Computed values

We ran MS-PBEl on Cu3Ni (Pmm2) and found that its heat of formation is 0.04 eV atom⁻¹. We ran PET-OMat-S (machine-learned potential) on PdRuSc$_2$ (P4/mmm) and found that its heat of formation is -0.78 eV atom⁻¹. We ran r2SCAN meta-GGA on LaSeO (I4/mmm) and found that its heat of formation is -2.87 eV atom⁻¹. When Zn$_2$Pt$_2$IrNiTa$_2$ (C222) is calculated with HSE06 hybrid DFT, the heat of formation is -0.59 eV atom⁻¹. We ran r2SCAN meta-GGA on SnCaK$_2$S$_4$ (P2/m) and found that its heat of formation is -1.40 eV atom⁻¹. When ordered Rb₀.₇₅K₀.₂₅CuO (Imm2) is calculated with r2SCAN+D4, the heat of formation is -1.03 eV atom⁻¹. When CoZn (Pm-3m) is calculated with MACE-MPA-0 (machine-learned potential), the heat of formation is 0.03 eV atom⁻¹. When Sc2Ni2Si (Immm) is calculated with PET-OMat-S (machine-learned potential), the heat of formation is -0.71 eV atom⁻¹. When Nb$_2$VC$_2$ (Immm) is calculated with r2SCAN+SOC, the heat of formation is -0.61 eV atom⁻¹. We ran GGA-PBEsol on AlNiMoTi (F$\bar{4}$3m) and found that its heat of formation is -0.22 eV atom⁻¹. We ran PET-OMAD-S (machine-learned potential) on La2Ru2SiGe (Imma) and found that its heat of formation is -0.79 eV atom⁻¹. We ran BLYP on Sr2CaZn3 (P4/mmm) and found that its heat of formation is -0.29 eV atom⁻¹.